Computed values

[PBE+D3] LaHO2 [P21/m], -3% isotropic strain within the (001) plane: calculated electronic band gap = 4.15 eV
[PBEsol] Zn2HgS2Se [P3m1]: average electron effective mass = 0.07 mₑ
[PBE] rutile VO2 [P42/mnm], ferromagnetic order: net spin moment = 0.33 μ_B/atom
[PBE] Ta6AlSiC4 [P-6m2]: lattice constant a = 3.124 Å, unit-cell edge length c = 18.71 Å, calculated density = 12.48 g/cc, average nearest-neighbor distance = 2.297 Å
[PBE0] AgK2Cl3 [P-3m1]: calculated electronic band gap = 4.64 eV
[B3LYP] S [P3221]: calculated minimum direct band gap = 3.573 eV
[PBE] MoW2O9 [P-3m1], +1.6% uniaxial deformation along [0001], cell otherwise fixed (remark: doubtful: the gap is so narrow that the bands may be inverted): average electron effective mass = 0.21 mₑ
[HSE06@PBE] ordered Hg0.25Cd0.75S [Pm], at a pressure of 4.5 GPa: calculated minimum direct band gap = 1.775 eV